tin [No. 74], -4.5% (001) biaxial strain, out-of-plane dimension fixed by PET-OMAD-S (machine-learned potential) (remark: doubtful) => E(ε) − E(0) 52.77 meV/atom, average in-plane normal stress (+ tensile, − compressive) -7.906 GPa
Al2AsP [No. 160] by PET-OMat-S+D3(BJ) (machine-learned potential) => lowest Γ-point phonon frequency excluding acoustic modes (imaginary reported as negative) 80.47 cm^-1